Simulation summary

r2SCAN+SOC predicts that bismuth substituting for tellurium (Bi_Te) (next to 3 Pb and 3 Sn) in MgPb3Sn2Te6 (P-1) (1 of 18 replaced) (remark: doubtful: it includes the strain energy of another functional's geometry) has a substitutional energy of 1.18 eV.
DFT-HSE06 gives Re substituting for Zn in Ag2ZnSiO4 (Pc) (1 in 4) (remark: doubtful: two programs disagree under PBEsol) a calculated gap between the highest occupied and lowest unoccupied levels of 1.450 eV, a total magnetic moment per cell of 3 Bohr magnetons and a maximum local spin moment of 1.642 Bohr magnetons.
MS-B86bl predicts that Pb substituting for Nb in Nb3Te4 (P63/m) (1 in 12) (remark: doubtful: it includes the strain energy of another functional's geometry) has a substitutional energy of 2.51 eV.
MACE-MPA-0+D3(BJ) (machine-learned potential) predicts that YBiO4 (C2/c) (remark: without LO-TO splitting) has a top zone-centre optical mode of 566 cm⁻¹.
DFT-HSE06 predicts that a (010) slab of MgBe2Te3 (Cc) (t_film = 18.9 Å) has an ionization potential of 5.76 eV.
DFT (LDA) predicts that a neutral Cr vacancy in Rb3CrH6 (Fm-3m) (40-atom cell) has a total magnetic moment per cell of 8 Bohr magnetons and a maximum local spin moment of 2.686 Bohr magnetons.
DFT-HSE06 gives Pb substituting for Al (site 1 of 2) in LiHAlPO5 (P-1) (1 in 4) a calculated widest gap in the density of states around EF of 3.942 eV, a calculated gap between the highest occupied and lowest unoccupied levels of 1.102 eV, a total magnetic moment per cell of 1 Bohr magnetons and a maximum local spin moment of 0.254 Bohr magnetons.
rVV10 predicts that Gd substituting for Ta in 2H-TaSe2 (P63/mmc) (1 in 8) has a cell parameter a of 3.565 Å, a lattice parameter c of 13.03 Å, a mean distance between the dopant and its 6 nearest neighbours of 2.805 Å and a volumetric strain based on volume per atom of 3.482 %.